WMo2Se6, Se_Mo[0] defect (site 1 of 2) in a sheet, 27-atom supercell, referenced to the pure elements
functional: AM05
remark: doubtful: it includes the strain energy of another functional's geometry
defect formation energy: 5.48 eV

KLiCu2Br4 in I222
functional: GGA-PBEsol
energy of formation: -1.02 eV per atom

eta2-AlCu in C2/m, neutral Cu vacancy (site 1 of 3), 30-atom cell
functional: r²SCAN
mean outward shift of the defect site's first shell of neighbours: -0.055 Å
largest shift of a host atom: 0.141 Å

SrFe2OS2 in Pmmn
functional: GGA-PBEsol
remark: not the ground state
bulk modulus: 30 GPa

Ca2Co2BC in Imma
functional: GGA-PBEsol
volume: 15.8 Å³ per atom

VAu6Ag in P4/mmm, Va_Au[0] defect (next to 4 Ag and 8 Au), 32-atom supercell, referenced to the pure elements
functional: r²SCAN
defect formation energy: 0.48 eV

Ni6Zn2N in P4/mmm, Hg_Zn defect, substitution level 1/8
functional: HSE
density of states within about 0.4 eV of the Fermi level: 0.414 states/eV per atom

Bi2Si3O8Br in P1, distant pair
functional: BEEF-vdW
remark: doubtful: it includes the strain energy of another functional's geometry
interaction energy of the pair (negative for attraction): -4.347 eV

Sc6TaO12 in R-3
functional: SevenNet-l3i5 (machine-learned potential)
bulk modulus: 144 GPa

RbK3Cu2As2 in Pm, Zn_Cu defect, substitution level 1/8
functional: r²SCAN+D3(BJ)
remark: doubtful
net spin moment of the cell: 0.000 μB
largest spin moment on one atom: 0.000 μB

Sc3Cu4Si2 in P-62m, (10-10) surface, 16.4 Å film
functional: vdW-DF2
density of states within about 0.2 eV of the Fermi level: 0.565 states/eV per atom

TiVC2 in P63/mmc, (11-20) surface, 7.4 Å film
functional: SevenNet-l3i5 (machine-learned potential)
surface energy: 2.46 J/m²

Sr4SbTe3 in Pm-3m, Vac_Sr[0] defect (next to 6 Te), 32-atom simulation cell
functional: r²SCAN
density of states within about 0.4 eV of the Fermi level: 0.878 states/eV per atom

In2Al2AsSb3 in Pm, Vac_Sb[0] defect (site 2 of 3), 32-atom supercell, referenced to the pure elements
functional: HSE
remark: doubtful: it includes the strain energy of another functional's geometry
defect formation energy: 2.57 eV

γ-GaSe in R3m, Ru substituting for Se (site 2 of 2), 1 in 14
functional: HSE
remark: doubtful: it includes the strain energy of another functional's geometry
substitution energy: 4.30 eV

Sr2PdGa3 in P-6m2, (11-20) surface plane, d_slab = 8.7 Å
functional: GGA-PBEsol
work function: 3.41 eV

W2MoReS8 in Imm2, Vac_S[0] defect (site 1 of 4), 24-atom simulation cell
functional: r²SCAN+rVV10
density of states within about 0.4 eV of the Fermi level: 0.165 states/eV per atom

K2LiAgTiS4 in P1
functional: mBEEF
remark: doubtful: it includes the strain energy of another functional's geometry
energy of mixing from K2Ag2TiS4 and K2Li2TiS4 in the P1 structure: 9.186 meV/atom

Zr2Ti6Si7Ge in Cm, neutral Ti vacancy (site 5 of 5), 32-atom cell
functional: r²SCAN
density of states within about 0.4 eV of the Fermi level: 0.442 states/eV per atom

CaMgAsO4F in C2/c, Ge_As defect, substitution level 1/4
functional: HSE
substitution energy: 1.87 eV

Ti2MoAu in Fm-3m, neutral Au-on-Ti antisite, 32-atom cell
functional: r²SCAN
density of states within about 0.4 eV of the Fermi level: 0.752 states/eV per atom

polonium in Pm-3m, (110) surface plane, d_slab = 11.7 Å
functional: HSE12s
work function: 4.59 eV

Ni2CuAl in I4/mmm, (100) surface plane, d_slab = 9.3 Å
functional: r²SCAN+rVV10
work function: 4.75 eV

CuMoO4 in Cmcm, (110) surface, 14.4 Å film
functional: HSE
net moment: 0.28 μB per atom

MgVO2 in I4_1/amd
functional: r²SCAN
largest spin moment on one atom: 2.298 μB

RuCuAl4 in P4/mmm, (101) surface, 10.0 Å film
functional: GGA-PBEsol
work function: 4.32 eV

BaCa2Sn in Cmcm, (001) surface plane, d_slab = 4.5 Å
functional: HSE03+SOC
work function: 2.38 eV

Tl2TiCl2Br4 in C2/m
functional: HSE
calculated smallest direct gap: 2.708 eV

Cr3Rh4 in I4/mmm
functional: GGA-PBEsol
volume: 12.6 Å³ per atom

CaCoRuP2 in F222
functional: GGA-PBEsol
density of states within about 0.4 eV of the Fermi level: 0.486 states/eV per atom

Rh2Pd7 in P-31m
functional: r²SCAN
lattice constant a: 4.753 Å
lattice constant c: 6.731 Å

VW3B8 in P6/mmm
functional: MACE-MPA-0 (machine-learned potential)
shear modulus (Hill average): 179.8 GPa
Young's modulus (Hill average): 445.7 GPa
elastic constant C11: 606.8 GPa
elastic constant C12: 133.3 GPa
elastic constant C13: 170.6 GPa
elastic constant C33: 427.4 GPa